First-principles data

Compound & System & Functional & Remark & Bond length B-Cl [Å] & Bond length B-O (to the surface) [Å] & Height above the adsorbate-free surface's top heavy atom [Å] \\
\hline
(2×1)-reconstructed Ge(100) surface with one Ge–OH and one Ge–H per dimer, all Ge–OH on the same side of the row & B atom (in BCl2; bonded to 2 Cl, and to O of the surface) of reacted BCl3 (split into BCl2HO (with OH from the slab, with no bond to the surface) and Cl (on Ge)), coverage 0.78 per nm² & r2SCAN+rVV10 & other products may be lower & 1.77 & 1.33 & 1.7 \\